Calculated properties

At the r2SCAN+rVV10 level, CdTaS2 (P63/mmc) shows a mass per unit volume of 7.35 g/cc, an energy relative to competing phases of 34 meV atom⁻¹, an E_coh per atom of 4.90 eV per atom and a D(E_F) of 0.46 per eV per atom.